Computed values

At the LDA level, Li/Sc co-substituted wurtzite ZnO with cation-site fractions of 25% Li and 25% Sc (stress-free, Zn24Li12Sc12O48 SQS supercell, one configuration) (remark: the same calculation in HSE06 missed its lab check) shows a calculated bandgap energy (counting any defect levels) of 1.63 eV.

At the HSE06 on r2SCAN+rVV10 geometries level, a periodic (110) heterostructure of rutile-structured TiO2 and SiO2 (1 and 3 cation planes in turn, stress-free, space group Pmm2) (remark: not checked against measurements) shows a calculated bandgap energy of 2.86 eV.

At the DD-PBE0 on r2SCAN+rVV10 geometries level, Ba-substituted perovskite SrTiO3 (3 Ba on Sr sites per 4 formula units) (lowest arrangement found, (001) film at +3% biaxial strain, space group Pmm2) (remark: not checked against measurements; for one orientation of the dopants) shows a calculated bandgap energy of 4.00 eV.

According to HSE06 on r2SCAN+rVV10 geometries, La-substituted wurtzite Ga0.75Sc0.25N (8.33% cation-site substitution) (zero pressure, single Ga32Sc12La4N48 SQS realization, uniform (no nucleation or domain walls) switching through the layered hexagonal structure) has a calculated bandgap energy (at the transition state) of 2.41 eV.